First-principles data

(11-20)-oriented ordered Cd<sub>0.25</sub>Zn<sub>0.75</sub>S surface (R3m, rhombohedral), d<sub>slab</sub> = 7.7 Å / LDA / VBM depth below vacuum 6.17 eV
ordered ZrTa<sub>0.25</sub>Nb<sub>0.75</sub>N<sub>2</sub> (Amm2, orthorhombic), N-site S (next to 3 Nb, 1 Ta and 2 Zr), substituted fraction x = 1/16 / HSE06 / DOS within ~0.4 eV of E<sub>F</sub> 0.314 states/eV per atom
(100)-oriented ordered Cd<sub>0.2</sub>Hg<sub>0.8</sub>S<sub>0.2</sub>Se<sub>0.8</sub> surface (I-4m2, tetragonal), d<sub>slab</sub> = 4.3 Å / PBEsol / surface energy per unit area 0.19 J m-2
Ba<sub>3</sub>SeTe<sub>2</sub> (P-3m1, trigonal) / HSE06 / reciprocal of the direction-averaged inverse hole effective mass 0.453 mₑ
Co-Ag-Cu compound Co<sub>2</sub>AgCu (I4/mmm, tetragonal), (100) surface plane, d<sub>slab</sub> = 7.1 Å / HSE06 (remark: doubtful: the cells may be in different spin or electronic states, so their differences needn't come from the stated change) / largest single-site spin moment (m<sub>max</sub>) 2.304 μB
Mo-Co compound MoCo<sub>5</sub> (P-62m, hexagonal) / MACE-MPA-0 (machine-learned potential) / c<sub>44</sub> 84.25 GPa / polycrystalline Poisson's ratio ν (Hill average) 0.301 / longitudinal sound speed in the polycrystalline material 6.014 km s⁻¹ / speed of sound (shear waves, polycrystal) 3.210 km s⁻¹ / θ<sub>D</sub> from the mean sound velocity 473.8 K
Sc-Ir-Ga compound ScIrGa (Pnma, orthorhombic), Ga-site Ge, substituted fraction x = 1/8 / HSE06 / substitution energy -0.19 eV
Na16Ba6N (Im-3m), neutral Ba vacancy, 46-atom cell, from the pure elements / HSE06 (remark: doubtful: it includes the strain energy of another functional's geometry) / E<sub>f</sub> 0.54 eV
PdCuP<sub>2</sub>O<sub>7</sub> (C2, monoclinic) / PBEsol (remark: not the ground state) / unit cell dimension a 7.779 Å / unit-cell edge length b 8.198 Å / c lattice constant 5.027 Å
Ta-Pd compound TaPd<sub>2</sub> (Immm, orthorhombic), Ta-site Bi, substituted fraction x = 1/9 / LDA (remark: doubtful: it includes the strain energy of another functional's geometry) / substitution energy 1.96 eV
SrMg6La5 (Immm), (100) surface, 8.3 Å film / HSE06 / DOS within ~0.2 eV of E<sub>F</sub> 0.824 states/eV per atom
rubidium magnesium antimonide RbMgSb (P4/nmm, tetragonal), (100) surface plane, d<sub>slab</sub> = 12.1 Å / LDA / VBM depth below vacuum 3.72 eV
Sr<sub>3</sub>HfGe<sub>2</sub>O<sub>9</sub> (P-3m1, trigonal), Ge-site Bi, substituted fraction x = 1/6 / HSE06 / calculated max. energy gap near E<sub>F</sub> 2.325 eV / calculated energy gap between occupied and unoccupied states 0.648 eV / total spin magnetic moment of the cell 1 μB / largest single-site spin moment (m<sub>max</sub>) 0.181 μB
W-Fe-Al compound WFe<sub>5</sub>Al<sub>4</sub> (P4/mmm, tetragonal), (101) surface plane, d<sub>slab</sub> = 5.6 Å / PBEsol / DOS within ~0.2 eV of E<sub>F</sub> 0.823 states/eV per atom / spin polarization around the Fermi energy -28.50 % / largest single-site spin moment (m<sub>max</sub>) 2.649 μB
scheelite-type SrMoO<sub>4</sub> (I4<sub>1</sub>/a, tetragonal), Sr-site Ag, substituted fraction x = 1/4 / HSE06 / calculated max. energy gap near E<sub>F</sub> 3.278 eV / calculated energy gap between occupied and unoccupied states 1.409 eV / total spin magnetic moment of the cell 1 μB / largest single-site spin moment (m<sub>max</sub>) 0.499 μB
ordered Ta<sub>0.5</sub>Nb<sub>0.5</sub>As<sub>0.75</sub>P<sub>1.25</sub> (P1, triclinic) / r2SCAN / volume per atom 16.8 Å³ per atom
Li3SrNb4O12 (Im-3), neutral Sr-on-Li antisite, 40-atom cell / LDA / DOS within ~0.4 eV of E<sub>F</sub> 0.174 states/eV per atom
Y2Pt3AlSi4 (P-4m2), neutral Pt-on-Y antisite, 30-atom cell / HSE06 / DOS within ~0.4 eV of E<sub>F</sub> 0.253 states/eV per atom
potassium niobium oxide KNbO<sub>3</sub> (R-3, rhombohedral), (10-11) surface plane, d<sub>slab</sub> = 9.1 Å / HSE06 / electron affinity 1.41 eV
hafnium titanium selenide HfTi<sub>2</sub>Se<sub>6</sub> (P-31m, trigonal), nanosheet, 1 layer thick / LDA / calculated band-gap energy 0.00 eV
vanadium zinc nitride V<sub>2</sub>ZnN (R-3m, rhombohedral), neutral Zn monovacancy, 28-atom supercell, elemental reference states / r2SCAN / E<sub>f</sub> 2.00 eV
Y3CuAl3 (P-1), Ge substituting for Al (next to 2 Al), 1 in 12 / HSE06 / substitution energy -1.26 eV
ruthenium iridium silicide RuIr<sub>2</sub>Si<sub>2</sub> (P-3m1, trigonal), Ir-site Pd, substituted fraction x = 1/12 / optB88-vdW / DOS within ~0.4 eV of E<sub>F</sub> 0.519 states/eV per atom
Mn4GaAl (Cmmm), (100) surface, 7.8 Å film / r2SCAN (remark: doubtful: the reference from which the result counts may be unsound) / surface energy per unit area 0.32 J m-2
yttrium germanide YGe (Pnma, orthorhombic), (100) surface plane, d<sub>slab</sub> = 11.8 Å / r2SCAN / DOS within ~0.2 eV of E<sub>F</sub> 0.625 states/eV per atom
barium lead telluride Ba<sub>4</sub>PbTe<sub>5</sub> (I4/mmm, tetragonal) / HSE06 / volume per atom 41.9 Å³ per atom
SnZnSSe (P3m1, trigonal), nanosheet, 1 layer thick / HSE06 (remark: doubtful) / electron affinity 3.69 eV
Sb3Te2 (R-3m), (10-11) surface, 10.9 Å film / LDA / DOS within ~0.2 eV of E<sub>F</sub> 0.348 states/eV per atom
ordered BiSbSe<sub>0.5</sub>Te<sub>2.5</sub> (C2/m, monoclinic), neutral Sb antisite on the Te site (next to 3 Bi), 40-atom supercell, elemental reference states / rVV10 / E<sub>f</sub> 0.84 eV
In3Ga3P2As4 (P3m1), neutral Ga vacancy (site 2 of 3), 48-atom cell / HSE06 (remark: doubtful) / calculated max. energy gap near E<sub>F</sub> 0.406 eV / total spin magnetic moment of the cell 0.500 μB / largest single-site spin moment (m<sub>max</sub>) 0.060 μB
Fe-Co-Pt compound FeCoPt (I4mm, tetragonal), (100) surface plane, d<sub>slab</sub> = 6.7 Å / r2SCAN / DOS within ~0.2 eV of E<sub>F</sub> 0.711 states/eV per atom / spin polarization around the Fermi energy -51.18 % / largest single-site spin moment (m<sub>max</sub>) 3.143 μB
tantalum nitride Ta<sub>2</sub>N (P-31m, trigonal), N-site P (site 2 of 2), substituted fraction x = 1/9 / HSE06 / DOS within ~0.4 eV of E<sub>F</sub> 0.294 states/eV per atom